{"formula": "Ba2SrSc2O6", "sg": "No. 139", "case": "electron carriers", "xc": "HSE06 + SOC", "maximum PF/τ at 300 K [×10¹⁰ W/(m K² s)]": 5.8, "maximum PF/τ at 600 K [×10¹⁰ W/(m K² s)]": 11, "maximum PF/τ at 900 K [×10¹⁰ W/(m K² s)]": 17}
{"formula": "Cu2GaAlSe4", "sg": "No. 121", "xc": "r²SCAN", "remark": "signs depend on the cell's orientation", "piezo constant e14 [C m⁻²]": 0.01, "piezo constant e36 [C m⁻²]": 0.03}